Task: estimate the PBEsol ΔSCF on r²SCAN+rVV10 geometries result for an F atom (in F5Mo; bonded to Mo; F-Mo 1.81 Å; one of 3 alike) of reacted MoF6 (split into F5Mo (on Hf and O) and F (on Hf)) on fluorinated m-HfO2(001) with 7.6 bridging F/nm² (coverage 0.95 per nm²) (remark: not checked against measurements; one of several forms of this termination; the surface is metastable, as it has a lower form; other products may be lower; less sure, as electrons probably drifted into a level that the hole pulls down).
Answer: F 1s binding energy minus that of F bonded to Mo in gaseous MoF6 -1.53 eV